DFT results

CrPd6Sn (P4/mmm) | r2SCAN + spin-orbit coupling | anisotropy constant K: 0.31 MJ/m³ | magnetocrystalline anisotropy energy: 0.24 meV per magnetic atom
CdGaCl5 (C2/c) | r2SCAN+rVV10 | electron occupation of the 4d subshell per cadmium atom: 10 | normalized first moment of the occupied Cd 4d projected density of states about the VBM: -6.68 eV | electron occupation of the 4s subshell per gallium atom: 0.8 | normalized first moment of the occupied Ga 4s projected density of states about the VBM: -8.13 eV | electron occupation of the 4p subshell per gallium atom: 1.5 | electron occupation of the 3p subshell per chlorine atom: 5.5
Pt2Au2Zn3 (C2/m) | r2SCAN | ratio of absorption cross-section to particle volume for a small sphere suspended in water at wavelengths of 400 to 700 nm: 20 μm²/μm³ | ratio of absorption cross-section to particle volume for a small sphere suspended in water at wavelengths of 700 to 1350 nm: 4.9 μm²/μm³
Ca2Pd3O8 (R-3m) | r2SCAN | bulk modulus B: 129 GPa
C3H2AgN3O3 (P2_1/c) | r2SCAN+rVV10 | effective mass of electrons: 2.90 m₀
Rb3Np3ZrS8 (R-3m) | r2SCAN+rVV10 shifted to the HSE06 gap | calculated absorption onset relative to the band gap: 0.12 eV | optical absorption edge at 10 μm⁻¹ (direct transitions only): 1.61 eV | α at 589 nm (direct transitions only): 19 per μm | theoretical maximum power conversion efficiency of a 0.5 μm thick solar cell from direct absorption: 27.4 %
Y4RhGa12 (Im-3m) | r2SCAN | electron occupation of the 4p subshell per gallium atom: 2.0 | normalized first moment of the occupied Ga 4p projected density of states about EF: -3.27 eV
Cs3Bi2PuTe6 (C2/m) | r2SCAN+rVV10 | ΔE to next VB (same spin): 0.07 eV | energy separation between the spin-up and spin-down valence-band maxima: 0.52 eV
Sc4ZrNi2Bi (I4/mcm) | r2SCAN | electron occupation of the 3d subshell per scandium atom: 1.8 | normalized first moment of the occupied Sc 3d projected density of states about EF: -1.58 eV | electron occupation of the 4d subshell per zirconium atom: 3.3 | normalized first moment of the occupied Zr 4d projected density of states about EF: -1.90 eV | electron occupation of the 3d subshell per nickel atom: 8.8 | normalized first moment of the occupied Ni 3d projected density of states about EF: -2.28 eV
MgCdTe2 (P3m1) | r2SCAN+rVV10 | valence-band hole effective mass within the ab plane: 1.4 m₀ | hole mass parallel to the c-axis: 1.2 m₀
KBiTe2 (R-3m) | r2SCAN+rVV10 | me* (DOS): 0.27 m₀ | electron effective density of states (Nc) at 300 K: 3.6e+18 cm^-3 | splitting between the lowest and second-lowest conduction bands: 0.70 eV | hole eff. mass: 1.3 m₀ | density of states effective mass of holes: 8.2 m₀ | effective density of states for holes at T = 300 K: 5.9e+20 cm^-3
RbBaAs3 (C2/m) | r2SCAN+rVV10 shifted to the HSE06 gap | refractive index n (λ → ∞): 2.82 | electronic contribution to the dielectric constant: 7.95 | refractive index at a wavelength of 589 nm: 2.98 | long-wavelength refractive-index anisotropy: 0.397 | Δn at 589 nm: 0.538 | optical absorption edge at 1 μm⁻¹ (direct transitions only): 1.02 eV
BiMo2O7(O3) (P21/m) | r2SCAN+rVV10 | effective mass of electrons: 18.00 m₀
Ta4SiC2As (P-6m2) | r2SCAN | ħω_p (intraband, unscreened): 4.23 eV | smallest eigenvalue of the unscreened plasma frequency tensor: 4.08 eV | lowest bulk plasmon energy: 22.06 eV | percentage of solar radiation absorbed by an opaque slab: 43 % | daylight transmittance of a 10 nm film: 23 % | hyperbolic window width: 0.00 eV
Mg4InBi (P4/mmm) | r2SCAN | partial DOS of In 5s states at EF per eV and In atom: 0.001 | partial DOS of In 5p states at EF per eV and In atom: 0.23 | partial DOS of Bi 6s states at EF per eV and Bi atom: 0.001 | partial DOS of Bi 6p states at EF per eV and Bi atom: 0.069
MnGa2S4 (I-4) | r2SCAN | G-modulus: 24.4 GPa | Young's modulus: 61.9 GPa | Poisson ratio (ν): 0.27 | mass per unit volume: 3.50 g/cm^3 | inverse volume compressibility: 44.3 GPa | universal anisotropy index A^U: 1.1; vs experiment: MnGa2S4 (α, C2/c): density 3.6 g/cm³ (X-ray density)
PdBi3 (Im-3) | r2SCAN+rVV10 | lightness (L*): 83 | a* coordinate in CIELAB color space: 1 | CIELAB b*: 6 | CIELAB chroma C*: 6
NiSc7Br12 (R-3) | HSE06 | calculated VBM–CBM gap: 0.94 eV
HgCdCl2 (R-3m) | r2SCAN+rVV10 shifted to the HSE06 gap | index of refraction at 589 nm for light polarized perpendicular to the c-axis: 2.29 | index of refraction for c-polarized light (589 nm): 1.95
Ba2Pd4InSn (P-3m1) | r2SCAN | electron occupation of the 5p subshell per barium atom: 6.0 | normalized first moment of the occupied Ba 5p projected density of states about EF: -13.86 eV | electron occupation of the 4d subshell per palladium atom: 9.5 | normalized first moment of the occupied Pd 4d projected density of states about EF: -2.87 eV | electron occupation of the 5s subshell per indium atom: 1.4 | normalized first moment of the occupied In 5s projected density of states about EF: -5.87 eV
Ba2CaAg3Bi4 (P-4m2) | r2SCAN+rVV10 | partial DOS of Ba 5d states at EF per eV and Ba atom: 0.11 | partial DOS of Ca 3d states at EF per eV and Ca atom: 0.027 | partial DOS of Ag 4d states at EF per eV and Ag atom: 0.030 | partial DOS of Bi 6s states at EF per eV and Bi atom: 0.018 | partial DOS of Bi 6p states at EF per eV and Bi atom: 0.20
CH5O3P (P2_1/c) | HSE06 | calculated minimum direct band gap: 8.12 eV | calculated band-gap energy (incl. SOC): 8.12 eV
FeCoIr4 (Cmc2_1) | r2SCAN | volume per atom: 13.4 Å3/atom
ScPtAl (Pnma) | r2SCAN | volume per atom: 17.5 Å3/atom
Cs2LiFe(CN)6 (Fm-3m) | r2SCAN | mean Cs Bader volume: 40.8 Å³ | mean Li Bader volume: 3.2 Å³ | mean Fe Bader volume: 7.7 Å³ | mean C Bader volume: 10.8 Å³ | mean N Bader volume: 21.9 Å³
SrMg2Ga2 (I4/mmm) | r2SCAN | magnitude of e²qQ/h at the Mg site: 1.65 MHz | maximum magnesium nuclear quadrupole resonance (NQR) frequency: 0.495 MHz | EFG tensor eigenvalue Vzz for Ga: -0.98 ×10²¹ V/m² | asymmetry parameter η of the Ga EFG tensor: 0.00 | magnitude of e²qQ/h at the Ga site: 4.07 MHz | maximum gallium nuclear quadrupole resonance (NQR) frequency: 2.04 MHz
V2MoNi (P4/mmm) | r2SCAN | V atomic magnetic moment μ(V): 0.72 μB | Mo atomic magnetic moment μ(Mo): -0.36 μB | Ni atomic magnetic moment μ(Ni): 0.52 μB
ScAl8 (I4/mmm) | r2SCAN | reflectance at 450 nm: 78 % | reflectance at 550 nm: 79 % | reflectance at 633 nm: 79 % | reflectance at 650 nm: 79 %
TbNi2Sb2 (P4/nmm) | r2SCAN | density of states at the Fermi level with spin-orbit coupling: 0.39 per eV per atom
Y3Co2Si7 (Amm2) | r2SCAN | ħω_p (intraband, unscreened): 3.65 eV | smallest eigenvalue of the unscreened plasma frequency tensor: 2.09 eV | lowest bulk plasmon energy: 17.11 eV | percentage of solar radiation absorbed by an opaque slab: 44 % | daylight transmittance of a 10 nm film: 18 % | hyperbolic window width: 0.00 eV
K2GeCl4F2 (C2/m) | r2SCAN | electron occupation of the 3p subshell per potassium atom: 6.0 | normalized first moment of the occupied K 3p projected density of states about the VBM: -11.37 eV | electron occupation of the 4s subshell per germanium atom: 0.9 | normalized first moment of the occupied Ge 4s projected density of states about the VBM: -8.45 eV | electron occupation of the 4p subshell per germanium atom: 1.0 | normalized first moment of the occupied Ge 4p projected density of states about the VBM: -4.14 eV
AgGaGeS4 (P1) | r2SCAN | electron occupation of the 4d subshell per silver atom: 9.9 | normalized first moment of the occupied Ag 4d projected density of states about the VBM: -2.76 eV | electron occupation of the 4s subshell per gallium atom: 1.0 | normalized first moment of the occupied Ga 4s projected density of states about the VBM: -7.90 eV | electron occupation of the 4p subshell per gallium atom: 1.7 | electron occupation of the 4s subshell per germanium atom: 1.2